Computed values

Formula & Space group & Method & Result & measured \\
\hline
monoclinic RbCaCdBr$_{5}$ & C2/c, monoclinic & r2SCAN+rVV10 & energy above hull 54 meV/atom; cohesive energy 3.20 eV/atom; density 3.72 g/cm³ & - \\
triclinic ZnMnP$_{2}$O$_{7}$ & P-1, triclinic & hybrid DFT (HSE06) & calculated band gap 5.0 eV & - \\
cubic CuHf$_{4}$S$_{8}$ & F-43m, cubic & DFT (r2SCAN) & states at the Fermi level per eV per atom of its element (Cu 3d) 0.040; states at the Fermi level per eV per atom of its element (Hf 5d) 0.60; states at the Fermi level per eV per atom of its element (S 3p) 0.061 & - \\
orthorhombic Y$_{4}$PtCu$_{3}$ & Pmm2, orthorhombic & DFT (r2SCAN) & colour CIELAB (L*) 78; colour CIELAB (a*) 3; colour CIELAB (b*) 11; colour CIELAB (C*) 12 & - \\
rhombohedral PmPuO$_{4}$ & R-3m, rhombohedral & DFT (r2SCAN) & sizes of spin moments without 4f moments (with spin-orbit coupling, Pu) 2.70 μB; net spin moment without 4f moments (with spin-orbit coupling) 2.90 μB per formula unit & - \\
SrIr3B2 & P6/mmm & DFT (r2SCAN) & volume 14 Å³/atom & - \\
rhombohedral ordered Cs$_{0.5}$Li$_{0.5}$PbBr$_{3}$ & R3, rhombohedral & r2SCAN+rVV10 shifted to the HSE06 gap & refractive index at 589 nm (across c) 2.15; refractive index at 589 nm (along c) 2.18 & - \\
tetragonal YPtCuGa$_{2}$ & P4/nmm, tetragonal & DFT (r2SCAN) & bulk modulus 120 GPa & - \\
YScRuPd & F-43m & DFT (r2SCAN) & colour CIELAB (L*) 75; colour CIELAB (a*) 6; colour CIELAB (b*) 6; colour CIELAB (C*) 8 & - \\
rhombohedral Ca$_{2}$CdIrO$_{6}$ & R-3, rhombohedral & DFT (r2SCAN) & energy above hull 31 meV/atom; cohesive energy 4.85 eV/atom; density 6.20 g/cm³; formation energy with spin-orbit coupling -1.913 eV/atom & - \\
rhombohedral Sc$_{2}$Ni$_{17}$C$_{3}$ & R-3m, rhombohedral & DFT (r2SCAN) & formation energy -0.1 eV/atom & - \\
TlGaAl2Cl8 & P-3m1 & r2SCAN+rVV10 shifted to the HSE06 gap & onset of direct absorption at 1 per μm 5.39 eV; calculated onset above band gap 0.18 eV; onset of direct absorption at 10 per μm 5.60 eV; direct absorption at 589 nm 0.00 per μm; efficiency of an ideal solar cell 0.5 μm thick by direct absorption 0.0 % & - \\
orthorhombic TiV$_{4}$Ir$_{5}$ & Pmma, orthorhombic & DFT (r2SCAN) & density 14.5 g/cm³ & - \\
orthorhombic Fr$_{2}$TeS$_{2}$ & Cmc2$_{1}$, orthorhombic & r2SCAN+rVV10 & formation energy -1.0 eV/atom & - \\
BaPd2Ge & Pmmn & DFT (r2SCAN) & mean Bader charge (Ba) 1.29 e; mean Bader charge (Pd) -0.60 e; mean Bader charge (Ge) -0.09 e & - \\
orthorhombic CuNiSnO$_{4}$ & Imma, orthorhombic & r2SCAN+U & sizes of spin moments (with spin-orbit coupling, Cu) 0.62 μB; sizes of spin moments (with spin-orbit coupling, Ni) 1.64 μB; net spin moment (with spin-orbit coupling) 1.00 μB per formula unit & - \\
tetragonal Hf$_{2}$PdGa$_{2}$ & P4/mbm, tetragonal & DFT (r2SCAN) & permittivity at 633 nm (ε1) 8.1; permittivity at 633 nm (ε2) 21 & - \\
C5H4OS3 & P21/c & hybrid DFT (HSE06) & calculated least direct gap 3.64 eV; calculated band gap with spin-orbit coupling 3.57 eV & - \\
trigonal Ni$_{2}$Ga$_{2}$Ge & P-3m1, trigonal & DFT (r2SCAN) & electrons per atom (filled shells, Ni 3d) 8.9; band centre from the Fermi level (filled shells, Ni 3d) -2.67 eV; electrons per atom (filled shells, Ga 4s) 1.1; band centre from the Fermi level (filled shells, Ga 4s) -7.56 eV; electrons per atom (filled shells, Ga 4p) 2.2; band centre from the Fermi level (filled shells, Ga 4p) -4.68 eV & - \\
hexagonal MgRhGa & P-6m2, hexagonal & DFT (r2SCAN) & mean Bader charge (Mg) 1.61 e; mean Bader charge (Rh) -1.46 e; mean Bader charge (Ga) -0.15 e & - \\
Ca5Si2O8(SO4) & Pnma & r2SCAN shifted to the HSE06 gap & refractive index at long wavelengths 1.65; electronic permittivity 2.73; refractive index at 589 nm 1.67; birefringence at long wavelengths 0.004; birefringence at 589 nm 0.004; Abbe number 66 & refractive index 1.638 (silicocarnotite type, at 589 nm, middle principal value) \\
orthorhombic TaWMo$_{2}$ & Imm2, orthorhombic & DFT (r2SCAN) & interband ε2 (0.5 eV) 38; interband ε2 (0.75 eV) 33; interband ε2 (1 eV) 35; interband ε2 (1.25 eV) 35; interband ε2 (1.5 eV) 31; interband ε2 (2 eV) 24 & - \\
type III KGdP$_{4}$O$_{12}$ & - & DFT (r2SCAN) & magnetisation 0.34 T & - \\
orthorhombic Sr$_{3}$Pt$_{4}$Ge$_{4}$ & Immm, orthorhombic & DFT (r2SCAN) & reflectance (450 nm) 47 %; reflectance (550 nm) 52 %; reflectance (633 nm) 52 %; reflectance (650 nm) 53 % & - \\